Computed values

* a-InGaO (In:Ga = 2:1), In atom (bonded to 5 O; 3.74 Å from the defect) at an O vacancy holding one H (charge +1; as H on metal; the missing O was bonded to 2 In and 2 Ga; nearest metals Ga at 1.8 Å, In at 2.2 Å, Ga at 2.3 Å, In at 2.4 Å and Ga at 3.4 Å): r²SCAN (remark: such values missed their lab check, which had only other elements; a learned potential made the glass; the structure isn't a minimum in HSE06) C_Q (e²qQ/h) of ¹¹⁵In 139 MHz, EFG tensor asymmetry 0.42
* amorphous form of In₂O₃, In atom (bonded to 7 O; to 6 O without the defect; 3.93 Å from the defect) at an O vacancy (charge +2; the missing O was bonded to 3 In; nearest metals In at 2.3 Å, In at 2.3 Å, In at 2.6 Å, In at 3.0 Å and In at 3.5 Å): r²SCAN (remark: such values missed their lab check, which had only other elements; a learned potential made the glass; includes a lasting rearrangement of the glass) C_Q (e²qQ/h) of ¹¹⁵In 162 MHz, EFG tensor asymmetry 0.14
* amorphous oxide with a metal composition of In:Ga:Zn = 3:2:1, In atom (bonded to 7 O; 3.92 Å from the defect) at interstitial H (charge -1; as a hydroxyl; nearest metals In at 2.4 Å, Zn at 2.4 Å, In at 2.5 Å, Ga at 2.6 Å and In at 3.1 Å): HSE06 on r2SCAN geometries (remark: such values missed their lab check, which had only other elements; a learned potential made the glass; metals trap two of the electrons, and in HSE06 such forms are almost never as stable as charge +1) C_Q (e²qQ/h) of ¹¹⁵In 177 MHz
* a-InZnO (In:Zn = 5:1), In atom (bonded to 5 O at 2.08 to 2.15 Å), pristine structure from quench run 4: r2SCAN with semicore states (remark: such values missed their lab check, which had only other elements; a learned potential made the glass) C_Q (e²qQ/h) of ¹¹⁵In 213 MHz
* a-InGaO (In:Ga = 3:1), In atom (bonded to 6 O; to 5 O without the defect; 3.27 Å from the defect) at interstitial H (charge -1; as H on metal; nearest metals Ga at 1.6 Å, In at 2.4 Å, In at 3.1 Å, In at 3.3 Å and Ga at 3.6 Å): LAK on r2SCAN geometries (remark: such values missed their lab check, which had only other elements; a learned potential made the glass; usually not the lowest form at this charge; includes a lasting rearrangement of the glass) C_Q (e²qQ/h) of ¹¹⁵In 274 MHz
* amorphous In-Zn oxide (In:Zn = 2:1), In atom (bonded to 4 O; 3.04 Å from the defect) at an O vacancy (charge +2; the missing O was bonded to 3 In and 1 Zn; nearest metals In at 2.3 Å, Zn at 2.4 Å, In at 2.7 Å, In at 2.8 Å and In at 3.0 Å): LAK on r2SCAN geometries (remark: such values missed their lab check, which had only other elements; a learned potential made the glass; includes a lasting rearrangement of the glass) C_Q (e²qQ/h) of ¹¹⁵In -283 MHz
* amorphous oxide with a metal composition of In:Ga:Zn = 2:1:3, In atom (neighbours O at 2.18, 2.20, 2.21, 2.23 and 2.33 Å; H at 1.89 Å; nearest metal Zn at 2.99 Å; 1.89 Å from the defect) at an O vacancy holding one H (charge +1; as H on metal; the missing O was bonded to 3 In; nearest metals In at 2.1 Å, In at 2.2 Å, In at 2.6 Å, Ga at 2.7 Å and Ga at 3.2 Å): LAK on r2SCAN geometries (remark: such values missed their lab check, which had only other elements; a learned potential made the glass) C_Q (e²qQ/h) of ¹¹⁵In 154 MHz, EFG tensor asymmetry 0.62
* amorphous In-Ga-Zn oxide (In:Ga:Zn = 3:1:1), In atom (bonded to 5 O; to 6 O without the defect; 2.48 Å from the defect) at an O vacancy with one H 2.9 Å away (charge -1; as H on metal; the missing O was bonded to 2 In, 1 Ga and 1 Zn; the metals nearest to the vacant site are In at 1.4 Å, Ga at 1.7 Å, In at 2.5 Å, Zn at 2.5 Å and In at 3.6 Å): HSE06 on r2SCAN geometries (remark: such values missed their lab check, which had only other elements; a learned potential made the glass; metals trap two of the electrons, and in HSE06 such forms are almost never as stable as charge +1) C_Q (e²qQ/h) of ¹¹⁵In -116 MHz
* a-InGaO (In:Ga = 1:1), In atom (bonded to 6 O; 2.82 Å from the defect) at interstitial H (charge +1; as a hydroxyl; nearest metals In at 2.5 Å, Ga at 2.7 Å, In at 2.7 Å, In at 2.8 Å and Ga at 2.9 Å): r²SCAN (remark: such values missed their lab check, which had only other elements; a learned potential made the glass) C_Q (e²qQ/h) of ¹¹⁵In 137 MHz, EFG tensor asymmetry 0.64
* amorphous oxide with a metal composition of In:Ga:Zn = 2:3:1, In atom (bonded to 5 O and 1 H; to 5 O without the defect; 2.00 Å from the defect) at an O vacancy with one H 5.5 Å away (charge +1; as H on metal; the missing O was bonded to 1 In and 2 Ga; the metals nearest to the vacant site are Ga at 1.8 Å, Ga at 2.1 Å, In at 2.3 Å, Ga at 2.8 Å and Ga at 3.3 Å): HSE06 on r2SCAN geometries (remark: such values missed their lab check, which had only other elements; a learned potential made the glass) C_Q (e²qQ/h) of ¹¹⁵In 90 MHz
* amorphous oxide with a metal composition of In:Ga:Zn = 10:1:1, In atom (bonded to 6 O; 3.62 Å from the defect) at interstitial H (charge +1; as a hydroxyl; nearest metals In at 2.7 Å, In at 2.7 Å, In at 2.9 Å, Zn at 3.1 Å and In at 3.1 Å): HSE06 on r2SCAN geometries (remark: such values missed their lab check, which had only other elements; a learned potential made the glass) C_Q (e²qQ/h) of ¹¹⁵In 137 MHz
* a-InZnO (In:Zn = 1:1), In atom (bonded to 6 O at 2.12 to 2.42 Å), pristine structure from quench run 5: r2SCAN with semicore states (remark: such values missed their lab check, which had only other elements; a learned potential made the glass) C_Q (e²qQ/h) of ¹¹⁵In -58 MHz